Simulation summary

formula	case	method	remark	result
otherwise Br-covered Si(001)-2×1	reaction PH3(g) → PH2* + H* (dissociative adsorption) at the two atoms of one dimer (bare Si and bare Si), 2.36 nm² cell	RPBE//r2SCAN+rVV10	not checked against measurements	adsorption energy before reaction (negative if bound) -0.74 eV; reaction energy (from the separated reactants to the product) -1.70 eV
hydroxylated α-Al$_2$O$_3$(0001) with 15.3 bridging OH/nm²	reaction O-H* + SiH(NMe2)3 → O-SiH(NMe2)2* + HNMe2 (first ligand exchange), 1.37 nm² cell	ωB97M-V//r2SCAN+rVV10	not checked against measurements; a more strongly bound state lies off this path	adsorption energy before reaction (negative if bound) -0.78 eV
α-quartz SiO$_2$(0001) with 9.7 geminal OH groups per nm²	etch step (*O)2Si(OH)2 + HF(g) → (*O)SiF(OH)2 + *OH (HF breaking the Si-O back bond, with a neighbouring group of the surface as the proton's relay), 1.44 nm² cell	rev-vdW-DF2//r2SCAN+rVV10	not checked against measurements	adsorption energy before reaction (negative if bound) -0.55 eV; reaction energy (from the separated reactants to the product) 0.59 eV; reaction energy (from the separated reactants to the product, at the best site found) -0.15 eV
otherwise H-covered Si(001)-2×1 with rebonded SB steps	reaction SiH2Cl2(g) → SiHCl2* + H* (dissociative adsorption; SiHCl2 goes to the Ge atom and H to the Si atom) at two neighbouring rebonded atoms at a step's foot (bare Si and bare Ge), 4.73 nm² cell	RPBE//r2SCAN+rVV10	not checked against measurements	adsorption energy before reaction (negative if bound) 0.04 eV; reaction energy (from the separated reactants to the product) -1.72 eV
a-HfO$_2$ with 6.7 F/nm²	ligand transfer F* + SnCl4 → Cl* + SnFCl3, which hands Cl to a top Hf atom (originally bonded to 5 F and 1 O), 1.19 nm² cell	HSE06-D3(BJ)//r2SCAN+rVV10	not checked against measurements; one patch of a glass that a learned potential made; the surface is metastable, as it has a lower form	adsorption energy before reaction (negative if bound) -1.27 eV; reaction energy (from the separated reactants to the separated products) 0.57 eV; reaction energy (from the separated reactants to the adsorbed products, before desorption) -0.60 eV; desorption energy of the gaseous product 1.17 eV
H-passivated 4H-SiC(11$\bar{2}$0)	reaction SiCl2(g) + H* → SiHCl2* (insertion in a surface bond) at a surface Si atom, 1.07 nm² cell	ωB97M-V//r2SCAN+rVV10	not checked against measurements	adsorption energy before reaction (negative if bound) -0.52 eV; reaction energy (from the separated reactants to the product) -1.45 eV